First-principles data

Q: What does r2SCAN+rVV10 give for hexagonal LuZnHfN3 (P63mc, #186)?
A: The cell volume per atom is 12.4 Å^3/atom.

Task: estimate the r2SCAN+rVV10 result for Ag3AuGa4Te8 (P2221).
Answer: aa component of the lattice thermal conductivity tensor at 300 K (BTE with r2SCAN force constants) 0.56 W/(m K), phonon thermal conductivity along b at 300 K from r²SCAN Boltzmann transport calculations 0.57 W/(m K), r2SCAN BTE lattice thermal conductivity along c at 300 K 0.54 W/(m K), κ-weighted median phonon MFP (r2SCAN, BTE, 300 K) 24.1 nm, isotopically pure average lattice thermal conductivity at 300 K (r2SCAN, BTE) 0.56 W/(m K) and four-phonon contribution to the total scattering rate of heat-carrying phonons at 300 K (BTE, r2SCAN) 22.8 %